DFT results

Formula	Case	Functional	Nearest-neighbor distance from the molecule's O to inhibitor H [Å]	Vertical position of the precursor's Ru atom relative to the topmost non-hydrogen atom of the unperturbed layer, positive above [Å]	Bader net charge of the adsorbate [e]
bare Co(0001) slab	tricarbonyl(trimethylenemethane)ruthenium adsorbed on a full inhibitor layer of butanethiol (bound by BuSH → C4H9S* + ½ H2; 6.1 per nm²), cell footprint 1.47 nm²	r²SCAN+rVV10	2.60	3.9	-0.01